First-principles data

unsupported 4-cation-layer (001) slab cleaved from ferroelectric o-Hf0.5Zr0.5O2 (Pca21), slab with 2 H2O taken up per side in a 26 Å² cell, c as the polar axis, Hf planes alternating with Zr planes, positive/negative faces defined as cut | r2SCAN+rVV10 (remark: not checked against measurements; the film left that phase as it relaxed, and what it became depends on the search) | separation of cation layers 1 and 2 (layer 1 at the face with positive polarization charge) 2.756 Å | separation of cation layers 2 and 3 (layer 1 at the face with positive polarization charge) 2.368 Å | separation of cation layers 3 and 4 (layer 1 at the face with positive polarization charge) 2.756 Å
free-standing (001) slab of tetragonal (P42/nmc) ZrO2 with 6 cation layers, Miller indices referred to a 3.6 × 3.6 × 5.2 Å cell, 1 H2O adsorbed per 26 Å² surface cell on each side | r2SCAN+rVV10 (remark: not checked against measurements; the film left that phase as it relaxed, and what it became depends on the search) | interlayer spacing between cation layers 1 and 2 (numbered from the surface, averaged over both faces) 2.635 Å | interlayer spacing between cation layers 2 and 3 (numbered from the surface, averaged over both faces) 2.641 Å | interlayer spacing between cation layers 3 and 4 (numbered from the surface, averaged over both faces) 2.639 Å
unsupported 8-cation-layer (011) slab cleaved from ferroelectric o-HfO2 (Pca21), polar axis along c, each face with 1 × (2 N substituted for 3 O) per 37 Å² surface cell | r2SCAN+rVV10 (remark: not checked against measurements) | separation of cation layers 1 and 2 (layer 1 at the face with positive polarization charge) 1.368 Å | separation of cation layers 2 and 3 (layer 1 at the face with positive polarization charge) 1.902 Å | separation of cation layers 3 and 4 (layer 1 at the face with positive polarization charge) 1.941 Å | separation of cation layers 4 and 5 (layer 1 at the face with positive polarization charge) 1.621 Å | separation of cation layers 5 and 6 (layer 1 at the face with positive polarization charge) 1.881 Å | separation of cation layers 6 and 7 (layer 1 at the face with positive polarization charge) 1.705 Å
Pbcn TiO2 (001) slab model (α-PbO2 prototype, 7 cation layers, no substrate), indices based on a 4.5 × 5.5 × 4.9 Å unit cell, bare surfaces | r2SCAN+rVV10 (remark: not checked against measurements) | interlayer spacing between cation layers 1 and 2 (numbered from the surface, averaged over both faces) 2.367 Å | interlayer spacing between cation layers 2 and 3 (numbered from the surface, averaged over both faces) 2.484 Å | interlayer spacing between cation layers 3 and 4 (numbered from the surface, averaged over both faces) 2.429 Å
free-standing (11-20) film of 5 cation layers cut from hexagonal (P-3m1) La2O3, indices based on a 3.9 × 3.9 × 6.1 Å unit cell, bare surfaces | r2SCAN+rVV10 (remark: not checked against measurements) | interlayer spacing between cation layers 1 and 2 (numbered from the surface, averaged over both faces) 1.861 Å | interlayer spacing between cation layers 2 and 3 (numbered from the surface, averaged over both faces) 2.005 Å